Computed values

InN (P63mc) with O on 6.25% of the N sites (2.0×10²¹ cm⁻³), periodic array of neutral dopants, at the undoped r2SCAN lattice, no spin-orbit coupling / r2SCAN (remark: not checked against measurements) / calculated forbidden energy gap of the dopant-free host 0.069 eV
F-43m GaP containing 7.7×10²⁰ cm⁻³ of Sn_Ga defects (3.12% of Ga sites), neutral dopants arranged periodically, fixed undoped r2SCAN cell, without spin-orbit interaction / r2SCAN (remark: not checked against measurements) / calculated forbidden energy gap of the dopant-free host 1.850 eV
Se-site-doped 2H-WSe2 (P63/mmc) with an atomic ratio F/(Se + F) of 2.08% (6.7×10²⁰ cm⁻³), bulk layered host, neutral dopants in periodic supercell geometry, lattice held at undoped r2SCAN+rVV10 values, site sym. m, w/o SOC / r²SCAN on r²SCAN+rVV10 geometries (remark: not checked against measurements) / calculated forbidden energy gap of the dopant-free host 1.136 eV
β-Ga2O3 (space group C2/m) doped with 1.6×10²¹ cm⁻³ V (4.17% substitution on the Ga sublattice), ordered array of neutral impurities, 6 nearest-neighbor O, pure host's r2SCAN lattice, local symmetry Cs, spin-orbit coupling neglected / HSE06 on r²SCAN geometries (remark: not checked against measurements) / calculated forbidden energy gap of the dopant-free host 4.149 eV
4H-SiC:Tl (P63mc, 1.56% of C sites, [Tl] = 7.6×10²⁰ cm⁻³), ordered neutral h-site dopants, 4 Si neighbors, undoped-host lattice (r2SCAN), site sym. 3m, w/o SOC / TASK on r²SCAN geometries (remark: not checked against measurements) / calculated forbidden energy gap of the dopant-free host 2.955 eV
F-43m AlP containing 7.6×10²⁰ cm⁻³ of Cd_Al defects (3.12% of Al sites), neutral dopants arranged periodically, fixed undoped r2SCAN cell, without spin-orbit interaction / HSE06 on r²SCAN geometries (remark: not checked against measurements) / calculated forbidden energy gap of the dopant-free host 2.285 eV
InAlP2 (P-4m2) with Se replacing 1.56% of the P atoms, i.e. 3.4×10²⁰ Se atoms per cm³, ordered alloy supercell, periodic charge-neutral doping, pristine r2SCAN lattice constants, SOC not included / r2SCAN (remark: not checked against measurements) / calculated forbidden energy gap of the dopant-free host 1.919 eV
c-BN:Mg (F-43m) with Mg_B on 1.56% of B sites, 1.3×10²¹ cm⁻³, neutral dopants arranged periodically, fixed undoped r2SCAN cell, without spin-orbit interaction / HSE06 on r²SCAN geometries (remark: not checked against measurements) / calculated forbidden energy gap of the dopant-free host 5.786 eV
3C-SiC (F-43m) with Zn on 3.12% of the Si sites (1.5×10²¹ cm⁻³), periodic array of neutral dopants, at the undoped r2SCAN lattice, no spin-orbit coupling / HSE06 on r²SCAN geometries (remark: not checked against measurements) / calculated forbidden energy gap of the dopant-free host 2.223 eV
SiGe (F-43m) at 6.25% Se occupancy of the Ge site (1.5×10²¹ Se atoms per cm³), ordered alloy supercell, periodic charge-neutral doping, pristine r2SCAN lattice constants, SOC not included / HSE06 on r²SCAN geometries (remark: not checked against measurements) / calculated forbidden energy gap of the dopant-free host 1.091 eV
β-Ga2O3:Y (C2/m, [Y] = 6.3×10²⁰ cm⁻³, on 1.67% of Ga sites), neutral dopants periodically arranged on sites with 6-fold oxygen coordination, undoped lattice constants from r2SCAN, SOC omitted / r2SCAN (remark: not checked against measurements) / calculated forbidden energy gap of the dopant-free host 2.964 eV / calculated energy gap between the highest occupied and lowest unoccupied bands of the doped cell on the k-point mesh 3.031 eV
molybdenum-doped cubic-phase SrTiO3 (Pm-3m) (Mo on 3.7% of Ti sites, 6.2×10²⁰ Mo atoms per cm³), periodic array of neutral dopants, at the undoped r2SCAN lattice, site symmetry 4/mmm, no spin-orbit coupling / TASK on r²SCAN geometries (remark: not checked against measurements) / calculated forbidden energy gap of the dopant-free host 2.708 eV